First-principles data

## LiCuO (I4/mmm)
DFT-r2SCAN results
average energy of the polar LO modes: 67 meV
high-frequency dielectric constant ε∞ used in the polaron model: 5.43
static dielectric constant ε0 in the Fröhlich polaron model: 7.9

## ErInO3 (R3c, No. 161)
DFT-r2SCAN results
average energy of the polar LO modes: 70 meV
high-frequency dielectric constant ε∞ used in the polaron model: 4.09
static dielectric constant ε0 in the Fröhlich polaron model: 13.1